bilayer of α-In2Se3 (fourfold side down) on α-In2Se3 (fourfold side up) midway between AcBbA BcCaB and AcBbA CaAbC stacking, stacking read from the bottom up, capitals denote anions, perpendicular displacement field D/ε0, positive from bottom to top, ions clamped by rev-vdW-DF2 (remark: not checked against measurements) => energy relative to AcBbA BcCaB stacking at 2 V/nm 20.18 meV per unit cell